DFT results

| Crystal | Symmetry | Case | Method | Remark | ΔE_sub [eV] |
|---|---|---|---|---|---|
| ordered Mg0.5Cd0.25Zn0.25Te | Amm2 | point defect Al_Cd, substitution level 1/4 | r²SCAN+D4 | doubtful | 1.2 |
| GeS2 | I-42d | point defect Cu_Ge, substitution level 1/10 | mBEEF | doubtful: it includes the strain energy of another functional's geometry | 3.4 |
| YPt3As | I4mm | point defect Ag_Pt (8-fold site), substitution level 1/15 | N12 | doubtful: it includes the strain energy of another functional's geometry | 1.1 |
| MgLa3AlS7 | P63 | point defect Se_S (site 3 of 3), substitution level 1/14 | optB88-vdW | doubtful: it includes the strain energy of another functional's geometry | 0.7 |
| Ge5Si2 | Cm | point defect P_Si (site 3 of 4), substitution level 1/12 | r²SCAN | - | 0.6 |
| CaSc2Pt3 | P4/mmm | point defect Cd_Ca, substitution level 1/4 | SCAN+rVV10 | doubtful: it includes the strain energy of another functional's geometry | 1.2 |
| Pd7SnP2 | Fmmm | Au substituting for Pd (12-fold site), 1 in 21 | r²SCAN | - | 0.9 |
| MgCd2Sn3O6 | P1 | point defect Ga_Cd (site 1 of 2), substitution level 1/4 | rVV10 | doubtful: it relaxed to a cell whose proportions differ from the given one's by over 8% | 0.1 |
| Ni5Si3 | P63/mcm | vanadium on the nickel site (8-fold site), substitution level 1/20 | MACE-MPA-0 (machine-learned potential) | - | 0.8 |
| Y3Cu8Ga | Cm | point defect Ag_Cu (site 2 of 4), substitution level 1/24 | PET-OMat-S (machine-learned potential) | - | 0.2 |
| Nb2AlC MAX phase | P63/mmc | point defect Re_Al, substitution level 1/8 | HSE | doubtful | 2.1 |
| La2PdGe2 | C2/m | point defect Ni_Pd, substitution level 1/6 | GGA-PBEsol | - | 0.7 |
| HfNiCuIn | P-3m1 | point defect Nb_Hf, substitution level 1/8 | PET-MAD-S 1.6 (machine-learned potential) | - | 1.0 |
| ordered Mg0.2Zn0.8 | C2/m | point defect Ga_Zn (site 1 of 2), substitution level 1/24 | HSE | - | -0.1 |
| TiMo3Te8 | Pmm2 | point defect I_Te (site 3 of 4), substitution level 1/16 | HSE | doubtful: it includes the strain energy of another functional's geometry | -0.4 |
| LiMnSb | P4/nmm | point defect Se_Sb, substitution level 1/8 | SevenNet-l3i5 (machine-learned potential) | - | -1.4 |
| Ti2AlC MAX phase | P63/mmc | point defect Ca_Ti, substitution level 1/16 | r²SCAN | - | 3.4 |
| NbAu2 | P6/mmm | point defect Cd_Au, substitution level 1/18 | HSE | - | 0.6 |
| Al2B4N5As | R3 | point defect Zn_Al (site 2 of 2), substitution level 1/8 | GGA-PBEsol | - | 3.2 |
| rock-salt InP | Fm-3m | Pd substituting for In, 1 in 16 | optB86b-vdW | doubtful: it includes the strain energy of another functional's geometry | -0.4 |
| ZrPdAg | P4/nmm | point defect Mo_Zr, substitution level 1/8 | r²SCAN+SOC | - | 1.2 |
| CsCl-type CoSi | Pm-3m | point defect Li_Si, substitution level 1/16 | PET-OMat-S (machine-learned potential) | - | -1.1 |
| Ga2AlSb3 | Pmm2 | In substituting for Ga (site 2 of 3), 1 in 8 | PBEsol+D3(BJ) | doubtful: it includes the strain energy of another functional's geometry | 0.2 |
| ZrPdSi | Pnma | point defect Nb_Zr, substitution level 1/8 | HSE | doubtful: it includes the strain energy of another functional's geometry | 1.1 |
| La4GeAs2 | I-42d | point defect P_As, substitution level 1/8 | GGA-PBEsol | - | 0.0 |
| Ti8C3N2 | C2/m | point defect Bi_Ti (next to 3 C and 1 N), substitution level 1/16 | HSE | doubtful: it includes the strain energy of another functional's geometry | 6.5 |
| Cu3Au-type PdCu3 | - | point defect Sb_Pd, substitution level 1/8 | AM05 | doubtful: it includes the strain energy of another functional's geometry | 0.3 |
| WAl4 | Cm | Sn substituting for W (11-fold site), 1 in 6 | PET-MAD-S 1.6 (machine-learned potential) | - | 2.1 |
| Zr4S5SeTe2 | Pm | N substituting for S (site 5 of 5), 1 in 15 | optB88-vdW | doubtful: it includes the strain energy of another functional's geometry | 0.8 |
| monoclinic InVO4 | C2/m | point defect Ag_In (site 2 of 2), substitution level 1/4 | optB88-vdW | doubtful: it includes the strain energy of another functional's geometry | 5.0 |
| SnS2 | Fd-3m | point defect Te_S, substitution level 1/32 | MACE-MPA-0 (machine-learned potential) | - | 0.7 |
| KMoPO5Cl | P4/nmm | Se substituting for P, 1 in 4 | HSE | - | 6.3 |